First-principles data

According to HSE, Fe_{Hf} in monoclinic HfO2 (remark: this charge state isn't settled) has a d_min(Fe–O), q = +4 of 1.77 Å, a distance of the Fe atom from the lattice site, charge +4 of 0.49 Å, a d_min(Fe–O), q = +2 of 1.78 Å, a distance of the Fe atom from the lattice site, charge +2 of 0.44 Å, a d_min(Fe–O), q = -1 of 1.95 Å and a distance of the Fe atom from the lattice site, charge -1 of 0.13 Å.
According to r²SCAN, Fe_{Li} in ferroelectric LiNbO3 has a d_min(Fe–O), q = +1 of 2.04 Å, a distance of the Fe atom from the lattice site, charge +1 of 0.15 Å, a d_min(Fe–O), q = 0 of 2.03 Å, a distance of the Fe atom from the lattice site, charge 0 of 0.26 Å, a d_min(Fe–O), q = -1 of 2.11 Å and a distance of the Fe atom from the lattice site, charge -1 of 0.26 Å.